First-principles data

1. fluorine-terminated silicon (100) in the 2×1 reconstruction (one F at each end of every dimer), one impact of a neutral 25 eV Kr atom, perpendicular incidence, path 1.31 Å from one Si lying 2.5 Å below the top and 0.63 Å from a second Si lying 3.9 Å below the top, slab temperature 0 K, depths referenced to the highest host atom, positive downward: r2SCAN molecular dynamics (remark: one trajectory, not a mean) distance from the projectile to its nearest atom (at 636.2 fs) 2.43 Å